Calculated properties

Compound	Symmetry	Case	Functional	Remark	Result
the gas-phase reaction SnMe3(nPr) → SnHMe3 + propene	-	-	PBE0-D3(BJ)	not checked against measurements	ΔH_298K for the reaction 106.0 kJ mol⁻¹; reaction entropy change at 298 K, 1 bar 158 J/(mol K)
amorphous SiO2 surface with an OH density of 4.1 nm⁻²	-	reaction O-H* + O-Zr(C5H5)(NMe2)2* → (O)2Zr(C5H5)(NMe2)* + HNMe2 (later ligand exchange; following O-H* + ZrCp(NMe2)3 → O-Zr(C5H5)(NMe2)2* + HNMe2; the grafted Zr is bonded to one O of the surface), 1.45 nm² supercell	RPBE//r2SCAN+rVV10	not checked against measurements; one patch of a glass that a learned potential made	energy of reaction to the separated products -0.36 eV; reaction energy with products still adsorbed -0.02 eV; product desorption energy -0.35 eV
a-InGaZnO4	-	O atom (bonded to 2 In and 1 Ga; 3.37 Å from the defect) at interstitial H (charge -1; as a hydroxyl; nearest metals Ga at 2.7 Å, In at 2.8 Å, In at 2.8 Å, Zn at 2.9 Å and In at 2.9 Å)	HSE06 on r2SCAN geometries	such values missed their lab check; a learned potential made the glass; it may ionize in a larger cell; metals trap two of the electrons, and in HSE06 such forms are almost never as stable as charge +1	C_Q(¹⁷O) 4.67 MHz
β-Si3N4	P63/m	interstitial Pt, net spin 1 μB at charge -1 and 0 μB at charge -2	DFT-r2SCAN	one charge is never the lowest (negative U); such barriers missed their lab check, and real ones can be far lower	classical barrier to electron trapping by the defect in charge state -1, from configuration-coordinate curves 0.20 eV; Marcus electron-capture barrier, q = -1 0.22 eV; classical h⁺ capture barrier (CCD curve crossing, q_initial = -2) 2.45 eV; Marcus barrier for hole capture in charge state -2 1.69 eV
HF-assisted hydrolysis of the Si-Br bond of Si(SiH3)3-Br (cluster model of halogen-etched Si) in water	-	3 additional explicit water molecules, 1 M etchant, associative mechanism	LC-ωPBE-D3(BJ)/SMD//B3LYP-D4	this method missed its lab check	relative Gibbs energy of the pre-reactive complex (25 °C, separated reactants as zero) 30.9 kJ mol⁻¹; Gibbs energy of the addition intermediate at 25 °C measured from the isolated reactants 28.8 kJ mol⁻¹; product-complex free energy at 25 °C, referenced to the free reactants 17.6 kJ mol⁻¹
aqueous conversion of [Hg(C5H7O2)(H2O)]⁺ (linear, singlet, ligand bound by 1 C) to [Hg(C5H7O2)(H2O)2]⁺ (T-shaped, singlet, ligand bound by 1 C)	-	balanced by liquid water; ligand, in any protonation state: acetylacetonate	PBE0-D3(BJ)/SMD//B3LYP-D4 with no outer waters	not checked against measurements	change in standard Gibbs free energy at 25 °C 5.2 kJ mol⁻¹
AlN(10-10) (clean surface)	-	C atom (in C2H6N; bonded to 3 H and N; C-N 1.47 Å) of the adsorbed product of the step Hf(NMe2)4 → Hf(NMe2)3* + NMe2*, coverage 1.08 × 10¹⁴ cm⁻²	PBEsol ΔSCF on r2SCAN+rVV10 geometries	not checked against measurements; the product may have lower forms	C 1s ΔBE (ref.: C bound to 3 H and 1 N in gaseous Hf[N(CH3)2]4) -0.99 eV
bixbyite In2O3	Ia-3	Li on In's site, C2-symmetric In site, charge -2	DFT-HSE06	rough, as an atom is too loosely held to be harmonic	on-site force constant of Li along the softest direction 1.4 eV/Å²; intermediate principal value of the onsite force-constant tensor Φ_ii of the lithium atom 2.2 eV/Å²; maximum principal value of the onsite force-constant tensor Φ_ii of the lithium atom 2.7 eV/Å²